Computed values

Q: What does PET-OMAD-S (machine-learned potential) give for InBN₂ [P3m1] (at p = 6 GPa)?
A: The V/N is 10.1 Å³ per atom.

Q: What does LDA give for CdAl [Fd-3m]?
A: The average v_F is 13.05 10⁵ m/s, the elastic modulus C11 is 55.59 GPa, the elastic modulus C12 is 67.64 GPa and the elastic modulus C44 is 11.77 GPa.